## InPtRh₂ (100) (I4/mmm), slab thickness = 8.0 Å
HSE06 results
work function: 4.9 eV

## NbCs₂Cl₄I₂ (100) (I4/mmm), slab thickness = 7.7 Å
r2SCAN+SOC results
work function: 4.4 eV

## PdAsS (001) (P2₁3), slab thickness = 8.9 Å
PBEsol results
work function: 5.1 eV

## SnGa₂Au₂Sr (11-20) (P-3m1), slab thickness = 4.5 Å
PBEsol results
work function: 4.0 eV

## Ti₂C (100) (Pnma), slab thickness = 9.9 Å
r²SCAN results
work function: 2.6 eV

## In₂PtSc (001) (Cmcm), slab thickness = 7.6 Å
HSE06 results
work function: 3.9 eV

## AlLa₂Mg (110) (P4/mmm), slab thickness = 5.3 Å
r²SCAN results
work function: 3.2 eV

## BaPt4Si4 (I4/m), (100) surface, 16.9 Å film
BLYP results
work function: 3.5 eV